compound, space group, system, theory, remark, result
amorphous InGaZnO4 generated with a cooling rate of 3 K/ps, -, "O atom (bonded to 2 In and 2 Zn at 1.93 to 2.34 Å), pristine structure from quench run 1", LAK on r²SCAN geometries, such values missed their lab check; a learned potential made the glass, quadrupole coupling C_Q of ¹⁷O 2.03 MHz
near-interface Si dangling bond with two O and one Si back-bonds at SiO2 on Si(110), -, "1.4 Å into the amorphous SiO2 from interface 1, total charge 0, reaction: Si-H → bare Si + H in a nearby bond", r²SCAN + harmonic transition-state theory, "one path at one site in one model; the bonds that change differ from those named; a lower spin state wasn't relaxed; only H's modes are counted, with one too many at the saddle; no tunnelling; the same calculation in HSE06 missed its lab check", "kinetic isotope effect on the forward rate, hydrogen over deuterium (at 125 °C) 1.7; kinetic isotope effect on the forward rate, hydrogen over deuterium (at 400 °C) 1.3; kinetic isotope effect on the reverse rate, hydrogen over deuterium (at 125 °C) 1.5; kinetic isotope effect on the reverse rate, hydrogen over deuterium (at 400 °C) 1.2"
amorphous Al2O3 film surface with an areal OH density of 7.2/nm², -, "reaction O-H* + SiH2Cl2 → O-SiH2Cl* + HCl, surface cell area 1.11 nm², p = 10 Pa", transition-state theory on ωB97M-V//r²SCAN+rVV10, r2SCAN+rVV10 missed its lab check on sticking probabilities; includes a surface proton's move; one patch of a glass that a learned potential made; other bonds change too; the saddle covers only part of the step; the slab has a lower form, "log10 of the net rate per site in s⁻¹, ignoring competing reactions (150 °C) 4.4; log10 of the net rate per site in s⁻¹, ignoring competing reactions (250 °C) 4.4; log10 of the net rate per site in s⁻¹, ignoring competing reactions (350 °C) 4.3; log10 of the net rate per site in s⁻¹, ignoring competing reactions (450 °C) 4.3"
gaseous Mn(OH)(CO)3, -, name: tricarbonyl(hydroxo)manganese, PBE0-D3(BJ)//ωB97X-D3(BJ), not checked against measurements; the double hybrid and the other functionals disagree, vertical ionization energy 8.80 eV; vertical electron affinity 1.07 eV; adiabatic electron affinity 1.62 eV; anion vertical detachment energy 2.13 eV
Mg-doped wurtzite ZnO with Mg on 33.3% of cation sites, -, "film orientation (0001), -2% biaxial strain, single quasi-random Zn32Mg16O48 supercell, lowest unconstrained path located for switching 48 formula units", r²SCAN, not checked against measurements, switching barrier 62.5 meV per formula unit
free pair of neutral phosphorus and yttrium atoms, -, "lowest electronic state found, unrestricted calculation", scalar-relativistic r²SCAN, -, expectation value of S² (0.5 Å apart) 2.01; expectation value of S² (0.6 Å apart) 2.01; expectation value of S² (0.7 Å apart) 2.01; expectation value of S² (0.8 Å apart) 2.01; expectation value of S² (0.9 Å apart) 2.01; expectation value of S² (1 Å apart) 2.01
"SiH2Cl2/O-terminated TiN(111), the O filling every site of the would-be next N layer", -, "molecular adsorption, coverage 1.08 nm⁻²", r²SCAN+rVV10, an idealized termination, deformation energy of the surface 0.00 eV; deformation energy of the adsorbate 0.00 eV; interaction energy of the deformed adsorbate and surface -0.36 eV; nonlocal dispersion term of the adsorption energy -0.27 eV; zero-point energy change on adsorption 0.01 eV; highest harmonic wavenumber of the adsorbate 2279 cm-1
bare RuAl (110) substrate, -, "S atom (in FS; bonded to F, and to 2 Ru of the surface) of reacted SF4 (split into FS (on Ru), F (on Al) and 2 × F (on Al and Ru)), at a coverage of 1.00/nm²", r²SCAN+rVV10, other products may be lower, bond length S-F 1.68 Å; shortest bond length S-Ru (to the surface) 2.23 Å; longest bond length S-Ru (to the surface) 2.27 Å; height above the adsorbate-free surface's top heavy atom 1.8 Å
w-Al0.83Sc0.17N with mutually compensating cation and nitrogen vacancies (4.17% and 4.17% of the respective sublattices), -, "fully relaxed Al38Sc8N46 supercell, one special quasi-random structure", HSE, -, static permittivity perpendicular to c (at fixed strain) 8.54; static permittivity along c (at fixed strain) 12.39
"Si(111), with one H on each top Si atom, after adsorbing 0.9 HF per nm²", -, 1.15 nm² cell, r²SCAN+rVV10, "a rebuilt layer, which a real surface needn't reach; from a provisional projection", mean H-Si ICOHP (added H bonded to 1 Si) -5.90 eV; mean H-Si bond order ICOBI (added H bonded to 1 Si) 0.86
one Ar atom on free-standing monolayer h-BN with a single N vacancy, -, "the relaxed defect's two sides differ, and one is called the upper, at the transition state for passing through", HSE06-D3(BJ) on r²SCAN+rVV10 geometries, -, net spin moment 1 μB; size of the largest atomic moment that opposes the main one (in its PAW sphere) 0.35 μB; size of the largest atomic moment (in its PAW sphere) 0.37 μB; calculated gap between the filled and empty levels at Γ (in a periodic sheet of 71 atoms) 2.79 eV
CO2 on Ru(0001), -, -, detailed balance with unit sticking on rev-vdW-DF2, this method missed its lab check on binding energies, log10 of the desorption rate constant in s⁻¹ (200 °C) 10.9; log10 of the desorption rate constant in s⁻¹ (300 °C) 11.8; log10 of the desorption rate constant in s⁻¹ (400 °C) 12.4
splitting of Si(CH3)3–OSiH3 (a cluster mimicking low-k organosilica) at the Si–O bond by NH2O⁻ under aqueous conditions, -, "plus 3 explicit H2O, etchant conc. 1 M, proceeding associatively", ωB97M-V/SMD//B3LYP-D4, this method missed its lab check, electronic energy of the reactant complex relative to the separated reactants -29.3 kJ/mol; electronic energy of the first transition state relative to the separated reactants (Si-O forms) -9.8 kJ/mol; electronic energy of the intermediate relative to the separated reactants (adduct) -23.5 kJ/mol; electronic energy of the second transition state relative to the separated reactants (Si-O breaks) -11.9 kJ/mol; electronic energy of the product complex relative to the separated reactants -47.3 kJ/mol
gas-phase dissociative ionization e⁻ + Sb(OEt)3 → Sb(OEt)2⁺ + OEt + 2 e⁻, -, -, B2GP-PLYP-D3(BJ)//ωB97X-D3(BJ), not checked against measurements; a structure keeps a stray imaginary mode, thermochemical threshold energy at 0 K 10.00 eV
second transition state of Y-O bond breaking during aqueous etching of Y2O3 with HCl (modeled by the Y(OH)F(H2O)-OY(OH)2(H2O) cluster), -, "3 further explicit waters, etchant at 1 mol/L, its parts already together, a path on which the metal first binds the new group; at this point: Y-O breaks", B3LYP-D4/C-PCM, -, Y-O distance (bond to the leaving group) 3.221 Å; magnitude of the imaginary frequency 102 cm-1
"single hydrogen atom at an oxygen vacancy site in amorphous In-Ga-Zn oxide, cation ratio In:Ga:Zn = 4:2:3", -, -, r²SCAN, a learned potential made the glass; not checked against measurements; in r2SCAN it would probably ionise first at some sites, "standard deviation over sites of the lowest single-hop barrier (charge +1, from H on metal to a hydroxyl) 0.22 eV; standard deviation over sites of the lowest single-hop barrier (charge +1, H moves among the metals) 0.55 eV"
polar orthorhombic (Pca21) Hf0.5Zr0.5O2 with Y on 12.5% of the cation sites and compensating vacancies on 3.12% of the O sites, -, "(001) film at +2% biaxial strain, one quasi-random Hf14Zr14Y4O62 cell", GGA-PBEsol, not checked against measurements, mean static permittivity (at fixed strain) 27.1; static permittivity normal to the film (at fixed strain) 29.4; mean optical permittivity 5.12; static permittivity along the long axis a (at fixed strain) 22.6; static permittivity along b (at fixed strain) 29.3; static permittivity along the polar axis c (at fixed strain) 29.4
amorphous HfO2 with 6.7 OH per nm², -, "reaction Hf(NEtMe)4 → HfC12H32N4(H)* (in which the surface's O-H bond parts, with what it took from the surface in brackets; Hf(NEtMe)4 = tetrakis(ethylmethylamido)hafnium) at a full inhibitor layer of trimethoxy(propyl)silane (bound by Si(nPr)(OMe)3 + H* → SiC5H13O2* + CH4O; 2.5 per nm²), less one molecule per cell,, 1.19 nm² cell", r²SCAN+rVV10, one patch of a glass that a learned potential made, reacting N-H distance at the transition state 1.34 Å; reacting O-H distance at the transition state 1.21 Å; reacting Hf-O distance at the transition state 4.32 Å
gaseous Mo(acac)2, -, name: bis(acetylacetonato)molybdenum, binary-encounter-Bethe (BEB) theory on Hartree-Fock orbitals with an ωB97M-V threshold, not checked against measurements; Hartree-Fock's electronic state may differ from DFT's, "electron-impact ionization rate coefficient (Maxwellian electrons, kT = 2 eV) 1.2e-15 m³/s; electron-impact ionization rate coefficient (Maxwellian electrons, kT = 3 eV) 7.5e-15 m³/s; electron-impact ionization rate coefficient (Maxwellian electrons, kT = 5 eV) 4.2e-14 m³/s; electron-impact ionization rate coefficient (Maxwellian electrons, kT = 10 eV) 2.1e-13 m³/s"
clean W(110), -, "ordered monolayer of the carboxylic acid C12H24O3 (R-COOH → RCOO* + ½ H2, R = 11-hydroxyundecyl)", rev-vdW-DF2, "not checked against measurements; a small difference, which magnifies errors", "reaction energy per added molecule (on going from 4.04 to 4.72 per nm², negative if favourable) -3.5 eV"
ferroelectric Pca2_1 Hf0.5Zr0.5O2(001) film sandwiched between Mo(110) electrodes under short-circuit conditions, -, "8 cation planes thick, ordered alloy, bcc Mo strained to fit the film, abrupt single-domain model, polarization counted from cubic fluorite, with W in place of all the outermost cations and 1 O added for each outermost cation at its top interface, polarized away from the top interface, planes counted from the interface that the polarization points away from", r²SCAN+rVV10, not checked against measurements; the film became distorted at an interface, mean cation Bader charge in cation plane 1 2.42 e; mean cation Bader charge in cation plane 2 2.68 e; mean cation Bader charge in cation plane 3 2.67 e; mean cation Bader charge in cation plane 4 2.67 e; mean cation Bader charge in cation plane 5 2.67 e; mean cation Bader charge in cation plane 6 2.67 e
gas-phase dissociation HfCpBr2⁺ → HfCpBr⁺ + Br, -, -, ωB97M-V//ωB97X-D3(BJ), not checked against measurements, dissociation energy at 0 K 4.29 eV
Dy-doped wurtzite GaN with Dy on 25% of cation sites, -, "fully relaxed Ga36Dy12N48 supercell, one special quasi-random structure", r²SCAN+rVV10, -, volume per cation site 25.49 Å³; c/a ratio 1.582; mean internal parameter u 0.3852
beta-N4Si3, "P63/m, #176", "(P_Si–H_i) defect complex, net charge -2 e", r²SCAN, such values missed their lab check, "initial-state N 1s binding-energy shift from the perfect crystal (one atom 1.6 Å from the defect's centre) -1.32 eV; initial-state N 1s binding-energy shift from the perfect crystal (one atom 1.7 Å from the defect's centre) -0.98 eV; initial-state N 1s binding-energy shift from the perfect crystal (one atom 2.0 Å from the defect's centre) -3.07 eV; initial-state N 1s binding-energy shift from the perfect crystal (one atom 2.1 Å from the defect's centre) -1.39 eV; initial-state N 1s binding-energy shift from the perfect crystal (one atom 3.3 Å from the defect's centre, the lower in value of 2 sorts there) -1.19 eV; initial-state N 1s binding-energy shift from the perfect crystal (one atom 3.3 Å from the defect's centre, the higher in value of 2 sorts there) -1.08 eV"